Computed values

Crystal & Space group & Functional & Remark & Magnetic moment per atom [μB per atom] \\
\hline
K$_{4}$Mn$_{3}$F$_{11}$ & P4mm, #99 & r2SCAN+U & - & 0.22 \\
zirconium nitride chloride & R$\bar{3}$m, #166 & PBE & - & 0.00 \\
NiGaO(PO$_{4}$) & C2/m, #12 & r2SCAN & - & 0.00 \\
V$_{4}$CN$_{3}$ & Pm$\bar{3}$m, #221 & r2SCAN & - & 0.00 \\
RbNi$_{2}$AsP & P4/nmm, #129 & r2SCAN & - & 0.00 \\
barium zincate & Pnma, #62 & r2SCAN & - & 0.00 \\
Na$_{5}$LiSb$_{2}$ & Pmmn, #59 & r2SCAN & - & 0.00 \\
T′-La438 & - & r2SCAN+rVV10 & the magnetic order is undecided & 0.04 \\
Au$_{3}$Zn & Pmmn, #59 & r2SCAN & - & 0.00 \\
K$_{3}$BiO$_{4}$ & P$\bar{1}$, #2 & PBE & - & 0.00 \\
GdRh$_{5}$H$_{3}$ & P$\bar{6}$m2, #187 & r2SCAN & - & 0.00 \\
vanadium arsenide & Cmcm, #63 & r2SCAN & - & 0.00 \\